Calculations on the reaction Rh(acac)* + O* → Rh(CH3C(O)CHC(CH2)O)* + OH* on Rh(211) (acac: acetylacetonate) with rev-vdW-DF2 (remark: this method missed its lab check) yield a ΔE‡ from the separately adsorbed reactants of 1.07 eV.

Calculations on the CHCHCHCHC* + O* → CCHCHCHC* + OH* step on the (10-15) surface of Ru with RPBE//rev-vdW-DF2 yield a ΔE‡ from the separately adsorbed reactants of 1.51 eV.

Calculations on the reaction CCHCHO* + O* → CCHCO* + OH* on Ir(111) with r2SCAN+rVV10//rev-vdW-DF2 (remark: the same calculation in rev-vdW-DF2 missed its lab check) yield a ΔE‡ from the separately adsorbed reactants of 2.11 eV.

With RPBE//rev-vdW-DF2, we obtain for the MoF6* + B* → MoF5* + BF* step on the (111) surface of Mo (remark: the path may rise further; only an estimate, as no saddle converged) a ΔE‡ from the separately adsorbed reactants of 0.60 eV.